Calculated properties

DFT (PBEsol) gives GaAl₂As₂Sb [No. 119] a min. optical phonon freq. at Γ (imag. as negative) of 63.92 cm^-1.